DFT results

crystal  symmetry  system  theory  remark  result
Sc8BiSbTe6  Fmm2  -  PBEsol  -  cell volume per atom 25.0 Å3/atom
Pt5In  C2/m  -  PBEsol  -  cell volume per atom 15.7 Å3/atom
Sr2TiTaO6  Fm-3m  Sc substitutional on Sr (ScSr), 1 out of 8  r2SCAN  doubtful: the cell's symmetry or starting geometry may have kept it from a lower structure  average of the 12 shortest interatomic distances from the doping site 2.756 angstrom
Ta3TeS  Cmcm  -  r2SCAN+D3(BJ)  -  mean S–neighbor distance (5 nearest neighbors) 2.554 angstrom